ilmenite-type calcium stannate
functional: r²SCAN
ε_elec from r2SCAN: 3.56

cesium silver hydride Cs4AgH3 in Pm-3m, No. 221
functional: r²SCAN
ε_elec from r2SCAN: 3.63

Hg2GeSe4 in I-4, No. 82
functional: r²SCAN
ε_elec from r2SCAN: 9.43

chalcopyrite magnesium silicon arsenide in I-42d, No. 122
functional: r²SCAN
ε_elec from r2SCAN: 8.71

cesium lithium gold chloride Cs2LiAuCl6 in I4/mmm, No. 139
functional: r²SCAN
ε_elec from r2SCAN: 3.70

Hf2N2S in P-3m1, No. 164
functional: r²SCAN
ε_elec from r2SCAN: 7.92

Tl4CdF6 in I4/mmm
functional: r²SCAN
ε_elec from r2SCAN: 3.83

SrCu2SiS4 in I-42m, No. 121
functional: r²SCAN
ε_elec from r2SCAN: 6.40

Rb2NaTlF6 in Fm-3m
functional: r²SCAN
ε_elec from r2SCAN: 2.19

cesium lutetium hafnium oxide CsLuHf2O6 in P-3m1, No. 164
functional: r²SCAN
ε_elec from r2SCAN: 4.28

Rb(HF)F·H2O in P2_1, No. 4
functional: r²SCAN
ε_elec from r2SCAN: 2.00

sodium zinc phosphide NaZnP in P4/nmm, No. 129
functional: r²SCAN
ε_elec from r2SCAN: 7.93